Crystal, Theory, Electronic permittivity, Refractive index, Birefringence, Reflectance below the gap, Electronic polarisability [Å³ per formula unit]
anatase-type tantalum oxynitride, HSE06, 6.12, 2.47, 0.015, 0.180, 5.91